Simulation summary

trigonal AlB<sub>3</sub>V [P-3m1], neutral aluminum monovacancy, Al-rich limit | r²SCAN | energy of formation: 1.19 eV
Ta2Si3As [P21/m], (001) surface | r²SCAN | r²SCAN ΔE<sub>ads</sub>(H): -0.52 eV | r²SCAN ΔE<sub>ads</sub>(S): -1.61 eV | r2SCAN adsorption energy of H relative to that of S: 1.09 eV
rhombohedral CuLa<sub>2</sub>Te [R-3m], (10-14) surface plane | r²SCAN | E<sub>vac</sub> − E<sub>F</sub>: 3.02 eV
monoclinic As<sub>28</sub>Sr<sub>24</sub>Te<sub>27</sub> [Pm] | r²SCAN+rVV10 | enthalpy of formation: -1.21 eV atom⁻¹
monoclinic C<sub>3</sub>Hf<sub>2</sub>Ta [C2/m] | r²SCAN | total magnetic moment per atom: 0.00 Bohr magnetons per atom
tetragonal Fe<sub>2</sub>MgO<sub>14</sub>Sr<sub>6</sub>W [P4] | r²SCAN+U | density: 5.74 g/cm³ | energy above the convex hull of competing phases: 13 meV atom⁻¹
tetragonal BK<sub>3</sub>P<sub>2</sub> [P4/mbm] | r²SCAN | G-modulus: 11 GPa | elastic modulus (E): 28 GPa
LiTaWO6 [P-421m] | HSE06 | theoretical electronic band gap: 4.41 eV
C<sub>2</sub>CuTi<sub>3</sub> MAX phase | r²SCAN | enthalpy of formation: -0.67 eV atom⁻¹
hexagonal HfSb<sub>6</sub>Tm<sub>2</sub> [P-62m] | PBEsol | density: 9.12 g/cm³ | energy above the convex hull of competing phases: 164 meV atom⁻¹ | density of states at the Fermi energy: 0.58 per eV per atom
trigonal Al<sub>2</sub>Mg<sub>2</sub>S<sub>3</sub>Te<sub>2</sub> [P-3m1] | r²SCAN+rVV10 | total magnetic moment per atom: 0.00 Bohr magnetons per atom
orthorhombic NbSiTa [Fmmm], (0 1 1) surface plane | r²SCAN (remark: on (011), C next to Ta, H to Nb and Ta) | E<sub>ads</sub>(dissociated CH<sub>4</sub>, adjacent fragments, r2SCAN): -1.03 eV
Sc4CoIr [F-43m] | r²SCAN | enthalpy of formation: -0.45 eV atom⁻¹
trigonal Hf<sub>4</sub>N<sub>3</sub>Zn<sub>2</sub> [P-3m1] | r²SCAN | density: 11.91 g/cm³ | cohesive energy (E<sub>coh</sub>): 6.03 eV atom⁻¹ | density of states at the Fermi energy: 0.209 per eV per atom
monoclinic AlGaGd<sub>2</sub>O<sub>6</sub> [P2<sub>1</sub>/c] | HSE06 | static dielectric constant: 19.0
Zn2GeTe4 [I-42m], (001) surface | r²SCAN+rVV10 | surface energy σ: 0.48 J/m2